monoclinic KrF3 in P2_1/c, 1.5 GPa
functional: GW (G₀W₀@PBEsol)
calculated E_gap: 6.1 eV

monoclinic Sn2HfS2Te2Se2 in C2/m, with the lattice vectors of TiSn2S2Te2Se2
functional: HSE06+D3(BJ)
calculated E_gap: 0.0 eV

Pd2Ga3 in P63/mmc, on the lattice of Pd2Sn3
functional: HSE06
calculated E_gap: 0.0 eV

monoclinic Pb5SrTe6 in C2/m, ε_biax = +3% in the (001) plane, all other strains zero
functional: LDA
calculated E_gap: 1.1 eV

CdAs2 in I4122, -1.6% biaxial strain in the (100) plane
functional: HSEsol
calculated E_gap: 0.9 eV
observed: unstrained CdAs2 (tetragonal, I4122): band gap = 1.0 eV

MgAgAlTe3 in Cm
functional: LDA
calculated E_gap: 0.5 eV

rhombohedral ordered Sn0.5Si0.125Ge0.375 in R3m
functional: r²SCAN
calculated E_gap: 0.0 eV

tetragonal SnLa3N2 in I4/mmm
functional: HSE06
calculated E_gap: 0.0 eV

monoclinic ordered SrSi0.25Ge0.75 in Cm
functional: GGA-PBEsol
calculated E_gap: 0.0 eV

Pb5Si3Ge2 in Cm
functional: HSE03
calculated E_gap: 0.0 eV

La2Ni3ZnSb4 in P-4m2, +1% uniaxial strain along [110]
functional: GGA-PBEsol
calculated E_gap: 0.0 eV

TiNb2Ru4Al in R-3m, -1% biaxial strain in the (0001) plane
functional: r²SCAN
calculated E_gap: 0.0 eV

cubic RuLuBa2O6 in Fm-3m
functional: PBEsol+SOC
remark: doubtful: the gap is so narrow that the bands may be crossed or inverted
calculated E_gap: 0.0 eV

YGaGe in P63/mmc
functional: r2SCAN+SOC
calculated E_gap: 0.0 eV

tetragonal BiCaBa in P4/nmm, with the lattice vectors of BaCaSb
functional: HSE06
calculated E_gap: 0.0 eV

tetragonal Ga3ZnCa in I-4m2
functional: OFR2
calculated E_gap: 0.0 eV

tetragonal Cu2RhIrMo4 in P4/mmm, -1.5% (001) biaxial strain
functional: GGA-PBEsol
calculated E_gap: 0.0 eV

monoclinic Ta2Zr4SiC4 in C2/m, 4 GPa
functional: HSE06
calculated E_gap: 0.0 eV

hexagonal HfSSe in P6_3mc, [1-100] axis strained uniaxially by +0.75%
functional: DD-RSH-CAM
calculated E_gap: 1.5 eV

rhombohedral Zn2Au2Pd in R-3m
functional: MVS
calculated E_gap: 0.0 eV

tetragonal ordered Ba0.5Sr0.5Cl2 in P4/mmm, ε_biax = +2.4% in the (110) plane, all other strains zero
functional: PBE0
calculated E_gap: 6.9 eV

rhombohedral Ag2Te3 in R-3m
functional: HSE06+D3(BJ)
calculated E_gap: 0.0 eV

rhombohedral Pb7S2SeTe4 in R3m
functional: SCAN
calculated E_gap: 0.7 eV

trigonal Mg3Cd3S2Se4 in P3m1, [11-20] axis strained uniaxially by -3%
functional: GGA-PBEsol
calculated E_gap: 1.1 eV

LaMnC2 in P41
functional: r²SCAN
calculated E_gap: 0.0 eV

NbCoSi in F-43m
functional: HSEsol
calculated E_gap: 1.6 eV

rhombohedral cadmium monosulfide in R3m
functional: HSE06
calculated E_gap: 2.2 eV
observed: CdS (wurtzite, P63mc): band gap = 2.42 eV (at Γ)

Li10Zn4O9 in P42/nmc, +1.5% biaxial strain in the (001) plane, other dimensions held
functional: DD-RSH-CAM
calculated E_gap: 6.0 eV

cubic BiHgSrNa in F-43m, -4.5% (001) biaxial strain
functional: HSE06
calculated E_gap: 0.4 eV

rhombohedral CsICl6 in R-3, ε_biax = -4.5% in the (0001) plane, all other strains zero
functional: GGA-PBEsol
calculated E_gap: 2.2 eV

trigonal ZnCd2Mg3S6 in P3m1
functional: M06-SX
calculated E_gap: 3.0 eV

tetragonal barium iron tantalate in P4/mmm, -0.8% (001) biaxial strain
functional: r2SCAN+rVV10
remark: not the ground state
calculated E_gap: 0.0 eV